| crystal | system | functional | remark | complement of the specularity parameter, 1 - p (0 for specular scattering) | ⟨Δρ·d⟩ per surface, average over current directions, thick film [μΩ cm nm] | dρ/d(1/t) per surface in the thick-film limit, J ∥ [0001] [μΩ cm nm] | dρ/d(1/t) per surface in the thick-film limit, J ∥ [1-100] [μΩ cm nm] |
|---|---|---|---|---|---|---|---|
| D513 Cu2Al3(11-20) under a thin melt-quenched TiN layer | layer of 44 atoms per nm², mean of 2 samples, 142 Å² surface cell | PBEsol + Boltzmann transport | the same calculation in r2SCAN missed its lab check on pure metals; a learned potential made the layer; so thin a layer can crystallize, which makes the result depend on the cell; a wider cell would probably scatter more | 0.810 | 21.81 | 26.29 | 17.30 |